Simulation summary

compound, symmetry, method, remark, result
tetragonal Ca5CuIn4, P4/mmm, DFT-r2SCAN, -, interband ε2 (3 eV) 7.8; interband ε2 (5 eV) 4.6
orthorhombic LaTeBr, Pnma, DFT-HSE06, -, theoretical band gap 1.33 eV
orthorhombic Na3I2Br, Immm, r²SCAN with spin–orbit coupling, -, valence spin splitting 0.00 meV; valence spin splitting coefficient α 0.00 eV Å; conduction spin splitting 0.00 meV; conduction spin splitting coefficient α 0.00 eV Å
monoclinic Y6Rh2Te3S, C2/m, r²SCAN+rVV10, -, volume 26.0 Å³/atom
monoclinic RbFeRu2O8, C2/m, r²SCAN+U shifted to the HSE06 gap, -, refractive index at long wavelengths 2.29; electronic permittivity 5.23; refractive index at 589 nm 2.59; birefringence at long wavelengths 0.129; birefringence at 589 nm 0.209; onset of direct absorption at 1 per μm 1.88 eV
monoclinic SrLaC4, C2/m, DFT-r2SCAN, -, reflectance (450 nm) 8 %; reflectance (550 nm) 3 %; reflectance (633 nm) 34 %; reflectance (650 nm) 44 %
C12H8N6O2S, C2/c, r²SCAN+rVV10, -, electron mass (at 11° from the normal to the bc plane) 1.7 m_e; electron mass (at 11° from c) 1.9 m_e; electron mass (along b) 12 m_e
delta-Ho2Si2O7, Pnma, DFT-r2SCAN, 4f levels left out, theoretical band gap 5.86 eV